DFT results

Q: What does HSE06 give for BiSbS3 (P21/m) (remark: without LO-TO splitting)?
A: The highest optical phonon frequency at Γ is 331 cm-1.

Q: What does GGA-PBEsol give for trigonal In2Ag2MgSr (P-3m1) (+3% shear strain between [1-100] and [0001]) (remark: without LO-TO splitting)?
A: The highest optical phonon frequency at Γ is 194 cm-1.